formula & system & theory & remark & result \\
\hline
gaseous trifluoromethane (CHF3) & F atom (bonded to C; one of 3 alike), free gas-phase molecule & HSE06 ΔSCF on r2SCAN+rVV10 geometries & - & fluorine 1s ionisation energy referred to the vacuum level and calibrated against one measured line 694.57 eV; chemical shift ΔEb of the fluorine 1s binding energy relative to fluorine bonded to hydrogen in HF vapour 0.26 eV \\
β-Si3N4(0001) (6.0 NH2/nm², 6.0 NH/nm²) & F atom (bonded to Si; one of 2 alike) of intact adsorbed SiF2, 0.67 nm⁻² coverage & PBEsol ΔSCF on r2SCAN+rVV10 geometries & its lab check passed, but had no case like this; at best metastable, as a reacted form is lower & F 1s binding energy (referenced to the vacuum level of the adsorbate-free surface, calibrated to one measured line) 689.27 eV \\
α-quartz SiO2(0001) with 9.7 geminal silanols per nm² & F atom (in CF2; bonded to C; one of 2 alike) of reacted CF2 (turned into CHF2O (with OH from the slab, on Si)), coverage 0.70 per nm² & PBEsol ΔSCF on r2SCAN+rVV10 geometries & its lab check passed, but had no case like this; other products may be lower & F 1s binding energy (referenced to the vacuum level of the adsorbate-free surface, calibrated to one measured line) 692.37 eV \\
bare Co(0001) & F atom (bonded to 3 Co of the surface; one of 3 alike) of reacted NF3 (split into N (on Co) and 3 × F (on Co)), coverage 1.19 per nm² & r2SCAN ΔSCF on r2SCAN+rVV10 geometries & its lab check passed, but had no case like this; other products may be lower & F 1s core-level binding energy relative to EF (calibrated against one experimental peak) 683.78 eV \\
hydroxyl-covered monoclinic HfO2(-111) with OH densities of 2.3 nm⁻² (terminal) and 2.3 nm⁻² (bridging) & F atom (in FN; bonded to N) of reacted NF3 (split into FN (on O) and 2 × F (on Hf)), 0.76 nm⁻² coverage & PBEsol ΔSCF on r2SCAN+rVV10 geometries & its lab check passed, but had no case like this; other products may be lower; less sure, as electrons probably drifted into a level that the hole pulls down & F 1s binding energy (referenced to the vacuum level of the adsorbate-free surface, calibrated to one measured line) 690.65 eV \\
HfO2/SiO2 (both amorphous) between (001)-oriented TiN electrodes with O added at an areal density of 1.7 nm⁻² & added F atom (bonded to 1 Si at 1.63 Å and 1 Ti at 2.23 Å with an angle of 158°; 2.1 Å into the amorphous SiO2 from the electrode's outer plane) at F on O's site (2.1 Å into the amorphous SiO2 from the electrode's outer plane) in a stack & r2SCAN ΔSCF & atoms' shifts narrowly missed their lab check; one small model of the interface; the oxide's binding energies are probably too high & F 1s core-level binding energy referenced to EF and calibrated against one experimental peak 687.58 eV \\
amorphous HfO2/amorphous InGa3Zn2O8 heterostructure & added F atom (bonded to 1 Ga at 1.92 Å, 1 Zn at 1.96 Å and 1 Hf at 2.60 Å; 0.8 Å into the amorphous InGa3Zn2O8 from the interface) at an O vacancy with added F (charge +1; 0.8 Å into the amorphous InGa3Zn2O8 from the interface) in a stack & PBEsol ΔSCF on HSE06 geometries & atoms' shifts narrowly missed their lab check; one small model of the interface; includes a wider rearrangement of the stack & F 1s core-electron binding energy (CEBE) relative to Ev of amorphous InGa3Zn2O8, after one-point calibration to experiment 684.28 eV \\
Ru(0001) with 1 ML of H in fcc sites & F atom (bonded to Ru of the surface; F-surface Ru 2.10 Å) of reacted ClF3 (split into ClF2 (on Ru) and F (on Ru)), 0.99 nm⁻² coverage & RPBE ΔSCF on r2SCAN+rVV10 geometries & its lab check passed, but had no case like this; other products may be lower & F 1s core-level binding energy relative to EF (calibrated against one experimental peak) 682.54 eV \\
Si-terminated bare CoSi2(111) surface (outermost trilayer Si-Co-Si) & F atom (bonded to Si of the surface; one of 3 alike) of reacted ClF3 (split into Cl (on Si) and 3 × F (on Si)), 0.91 nm⁻² coverage & PBEsol ΔSCF on r2SCAN+rVV10 geometries & its lab check passed, but had no case like this; other products may be lower & F 1s core-level binding energy relative to EF (calibrated against one experimental peak) 685.07 eV \\
SiO2 on Si(001) (model 3) & added F atom (bonded to 1 Si at 1.59 Å; 1.8 Å into the amorphous SiO2 from the interface) at a regular Si-Si bond with added F (charge 0; spin moment 1 μB; 0.5 Å into the Si from the interface) in a stack & HSE06 ΔSCF & atoms' shifts narrowly missed their lab check; one small model of the interface; the mean of any spin-split line; the passivant doesn't stay bonded at the defect; the named bond stays whole, and another breaks & F 1s core-level binding energy referenced to the Si VBM, calibrated against one measured line 686.10 eV \\
fluorinated α-Al2O3(0001), with 5.1 terminal F and 5.1 bridging F per nm² & surface F atom (bonded to 3 Al; 2.3 Å below the surface's top heavy atom; one of 7 alike) & r2SCAN ΔSCF on r2SCAN+rVV10 geometries & its lab check passed, but had no case like this & fluorine 1s ionisation energy referred to the vacuum level and calibrated against one measured line 695.56 eV \\
gaseous iodine pentafluoride (IF5) & F atom (bonded to I; F-I 1.89 Å; one of 4 alike), free gas-phase molecule & PBEsol ΔSCF on r2SCAN+rVV10 geometries & - & fluorine 1s ionisation energy referred to the vacuum level and calibrated against one measured line 692.80 eV; chemical shift ΔEb of the fluorine 1s binding energy relative to fluorine bonded to hydrogen in HF vapour -1.51 eV \\